Relaxed structures from a DFT study of the aqueous half-reaction [VOF4(H2O)]⁻ + H⁺ + e⁻ ⇌ [VF4(OH)(H2O)]⁻

They can include metastable forms and fragments. Learned potentials proposed many of the starting structures.

A dissolved species (4 F, 2 H, 2 O and 1 V atoms, charge -1, singlet), relaxed in B3LYP-D4 in a continuum of water:
9
pbc="F F F"
V 0.472 -0.18 0.74
F -1.18 -0.903 1.007
F -0.279 1.459 1.015
F 1.813 0.667 -0.151
F 0.913 -1.701 -0.158
O -0.59 0.235 -1.488
O 1.149 -0.442 2.135
H -0.893 1.155 -1.536
H -1.403 -0.289 -1.564

A dissolved species with 12 outer waters (4 F, 26 H, 14 O and 1 V atoms, charge -1, singlet), relaxed in B3LYP-D4 in a continuum of water:
45
pbc="F F F"
V 1.183 -0.535 2.616
F -0.576 -1.113 2.819
F 0.619 1.138 3.077
F 2.698 0.214 1.937
F 1.491 -2 1.573
O 0.282 0.147 0.548
O 1.735 -1.045 3.993
H -0.335 0.914 0.593
H -0.229 -0.583 0.11
O 1.003 3.488 1.511
H 1.782 3.202 0.979
H 0.919 2.783 2.18
O 0.024 0.575 -3.39
H -0.252 -0.349 -3.486
H 0.788 0.548 -2.758
O -3.314 -0.243 -0.837
H -3.228 -0.031 0.12
H -2.928 0.537 -1.297
O 3.252 2.395 0.235
H 3.285 1.729 0.946
H 2.903 1.87 -0.521
O 2 0.608 -1.504
H 1.356 0.525 -0.754
H 2.468 -0.258 -1.45
O -2.792 0.446 1.865
H -2.086 -0.142 2.191
H -2.303 1.225 1.517
O -1.343 2.406 0.538
H -1.495 2.393 -0.434
H -0.544 2.95 0.726
O 2.84 -2.007 -0.971
H 2.466 -2.003 -0.07
H 2.12 -2.396 -1.524
O -1.968 1.876 -2.085
H -2.396 2.492 -2.699
H -1.244 1.431 -2.602
O 0.684 -2.952 -2.435
H -0.032 -2.534 -1.895
H 0.633 -2.525 -3.303
O -1.096 -1.838 -0.699
H -1.299 -2.464 0.036
H -1.938 -1.34 -0.857
O -1.5 -3.38 1.554
H -2.432 -3.509 1.786
H -1.199 -2.641 2.121

A dissolved species with 12 outer waters (4 F, 26 H, 14 O and 1 V atoms, charge -1, singlet), relaxed in B3LYP-D4 in a continuum of water:
45
pbc="F F F"
V 1.846 -0.138 0.089
F 0.448 -1.255 0.336
F 0.718 1.279 0.596
F 2.879 1.108 -0.725
F 2.703 -1.426 -0.848
O 0.663 0.087 -1.896
O 2.58 -0.294 1.481
H 0.75 0.899 -2.455
H -0.305 -0.092 -1.806
O -1.911 1.527 1.444
H -1.776 1.749 2.394
H -1.005 1.434 1.089
O 0.744 0.27 -5.717
H 0.778 -0.539 -5.143
H -0.13 0.247 -6.135
O 1.256 2.604 3.004
H 1.953 2.06 3.437
H 1.116 2.17 2.138
O -1.543 -2.636 2.447
H -0.898 -2.024 2.876
H -2.09 -2.972 3.172
O -1.251 2.311 4.031
H -0.298 2.412 3.776
H -1.257 1.682 4.769
O -2.939 -0.906 0.762
H -2.473 -1.565 1.328
H -2.62 -0.03 1.094
O -1.993 -0.628 -1.746
H -2.606 0.001 -2.154
H -2.346 -0.78 -0.824
O 0.956 2.119 -3.688
H 0.838 1.538 -4.48
H 0.216 2.744 -3.717
O -1.569 -2.846 -3.326
H -2.22 -2.834 -4.044
H -1.804 -2.076 -2.754
O 0.272 -0.859 3.576
H 1.058 -0.8 3.009
H -0.118 0.029 3.529
O 0.949 -1.802 -3.939
H 0.983 -1.193 -3.166
H 0.079 -2.25 -3.828
O 3.255 0.933 4.025
H 2.916 0.385 4.75
H 3.197 0.36 3.238

A dissolved species with 12 outer waters (4 F, 24 H, 13 O and 1 V atoms, charge -1, singlet), relaxed in B3LYP-D4 in a continuum of water:
42
pbc="F F F"
V 0.762 -2.166 -1.439
F -0.986 -2.625 -1.485
F 2.262 -1.964 -0.448
F 1.128 -3.939 -1.442
F 0.193 -0.62 -0.627
O 1.13 -1.699 -2.879
O 0.189 1.916 -1.82
H 1.128 1.919 -2.134
H 0.062 1.008 -1.488
O 0.209 3.155 0.581
H 0.197 2.773 -0.339
H 0.247 4.117 0.467
O -0.862 -0.454 1.935
H -0.403 -0.48 1.073
H -1.302 0.44 1.946
O 2.415 1.92 1.762
H 1.636 2.383 1.376
H 2.04 1.274 2.406
O 3.616 0.525 -0.249
H 3.184 -0.348 -0.275
H 3.17 1.012 0.492
O -4.768 -0.818 -0.041
H -5.515 -1.023 0.541
H -4.017 -1.372 0.297
O -2.651 -2.296 0.841
H -2.071 -1.662 1.325
H -2.141 -2.511 0.039
O -1.952 2.016 1.899
H -2.698 1.977 1.254
H -1.229 2.493 1.43
O 2.834 1.758 -2.546
H 3.296 2.608 -2.597
H 3.17 1.329 -1.714
O 1.361 0.005 3.48
H 0.521 -0.198 2.996
H 1.078 0.361 4.336
O 2.742 -5.094 -3.458
H 2.96 -5.994 -3.17
H 2.19 -4.736 -2.739
O -4.008 1.81 0.069
H -4.793 2.33 0.298
H -4.32 0.87 0.043

A dissolved species with 12 outer waters (4 F, 24 H, 13 O and 1 V atoms, charge -1, singlet), relaxed in B3LYP-D4 in a continuum of water:
42
pbc="F F F"
V 1.11 1.275 -0.828
F 0.158 -0.017 0.152
F 2.233 2.047 -2.007
F -0.087 0.994 -2.156
F 2.502 0.959 0.283
O 0.488 2.557 -0.143
O 3.533 -0.171 -4.01
H 3.785 -1.044 -4.345
H 2.983 -0.36 -3.213
O 0.113 2.116 2.887
H -0.814 1.809 2.757
H 0.399 2.387 1.999
O -2.322 3.318 0.364
H -1.375 3.23 0.153
H -2.441 2.739 1.15
O -0.018 -2.304 -2.706
H 0.304 -3.174 -2.987
H -0.79 -2.493 -2.116
O -3.471 1.554 -1.412
H -3.115 2.273 -0.832
H -4.433 1.67 -1.395
O 3.337 -2.164 0.09
H 3.402 -3.106 -0.127
H 2.658 -2.109 0.812
O 1.303 -1.816 1.877
H 1.517 -1.192 2.611
H 0.812 -1.253 1.245
O 1.974 -0.698 -1.786
H 2.494 -1.236 -1.137
H 1.243 -1.294 -2.094
O -2.509 1.37 2.368
H -2.617 0.628 1.724
H -3.202 1.258 3.036
O -2.5 -0.41 0.256
H -1.535 -0.245 0.185
H -2.904 0.225 -0.387
O 1.786 0.13 3.777
H 1.513 -0.083 4.681
H 1.166 0.845 3.482
O -2.22 -2.777 -1.133
H -2.069 -3.475 -0.478
H -2.39 -1.961 -0.6

A dissolved species (4 F, 3 H, 2 O and 1 V atoms, charge -1, doublet), relaxed in B3LYP-D4 in a continuum of water:
10
pbc="F F F"
V -0.108 0.241 0.331
F -1.378 0.667 -0.887
F 0.972 1.619 -0.334
F -1.178 -1.151 0.969
F 1.361 -0.56 1.019
O 0.503 -1.061 -1.4
O -0.616 1.281 1.729
H -0.196 2.159 1.696
H 0.88 -1.916 -1.134
H -0.239 -1.279 -1.988

A dissolved species with 12 outer waters (4 F, 27 H, 14 O and 1 V atoms, charge -1, doublet), relaxed in B3LYP-D4 in a continuum of water:
46
pbc="F F F"
V -1.201 -0.472 1.221
F -1.057 -0.018 -0.665
F 0.45 -1.225 1.05
F -2.988 -0.181 1.119
F -1.301 -0.966 2.986
O -1.827 -2.473 0.67
O -0.691 1.194 1.705
H -2.536 -2.486 -0.028
H -1.099 -3.013 0.271
H -0.556 1.875 1.001
O 0.037 -3.836 -0.814
H -0.264 -4.728 -1.047
H -0.231 -3.268 -1.574
O -4.697 -0.025 -1.089
H -4.102 0.575 -1.593
H -4.291 -0.027 -0.201
O 4.946 -2.127 2.111
H 4.216 -1.483 1.944
H 4.929 -2.72 1.345
O -0.989 -1.959 -2.556
H -0.652 -1.634 -3.405
H -0.948 -1.196 -1.938
O 2.359 3.525 1.368
H 2.84 2.916 0.766
H 2.112 2.946 2.129
O 0.005 3.302 0.03
H 0.832 3.532 0.531
H -0.511 4.118 -0.045
O -3.532 -2.532 -1.463
H -4.002 -1.665 -1.429
H -2.771 -2.378 -2.06
O 1.023 1.474 -1.748
H 0.437 0.755 -1.442
H 0.646 2.253 -1.28
O 2.942 -0.275 1.727
H 2.094 -0.692 1.474
H 3.153 0.326 0.972
O -2.685 1.594 -2.15
H -2.431 1.453 -3.074
H -2.04 1.069 -1.63
O 3.339 1.505 -0.33
H 4.117 1.469 -0.907
H 2.546 1.432 -0.924
O 1.558 1.639 3.27
H 0.69 1.483 2.831
H 2.131 0.946 2.87

A dissolved species with 12 outer waters (4 F, 27 H, 14 O and 1 V atoms, charge -1, doublet), relaxed in B3LYP-D4 in a continuum of water:
46
pbc="F F F"
V 0.551 1.157 -0.016
F 0.307 1.475 -1.848
F 1.841 -0.067 -0.411
F -1.044 1.966 0.353
F 0.782 0.781 1.814
O -0.734 -0.559 -0.201
O 1.606 2.62 0.171
H -1.419 -0.483 -0.926
H -0.313 -1.46 -0.314
H 1.666 3.237 -0.603
O 0.115 -3.077 -0.344
H -0.735 -3.472 -0.054
H 0.715 -3.175 0.437
O 2.526 2.061 -3.348
H 3.221 1.627 -2.799
H 1.691 1.76 -2.931
O -2.237 -1.459 1.933
H -1.697 -1.085 1.197
H -2.474 -2.349 1.596
O 0.204 -1.39 3.306
H 0.47 -0.571 2.832
H -0.709 -1.54 2.972
O 4.306 2.471 0.637
H 4.639 3.374 0.527
H 3.323 2.553 0.574
O 1.72 -3.156 1.883
H 1.184 -2.558 2.466
H 1.746 -4.007 2.345
O -3.404 1.089 1.567
H -2.573 1.448 1.197
H -3.169 0.169 1.813
O -4.738 0.723 -0.794
H -5.469 0.104 -0.644
H -4.328 0.859 0.099
O -2.605 -0.36 -2.103
H -3.425 -0.012 -1.667
H -2.85 -1.231 -2.451
O 2.03 4.361 -1.935
H 2.325 3.637 -2.542
H 2.831 4.87 -1.738
O -2.435 -3.945 0.598
H -3.118 -4.016 -0.088
H -2.479 -4.787 1.079
O 4.25 0.748 -1.567
H 3.48 0.262 -1.215
H 4.427 1.406 -0.856
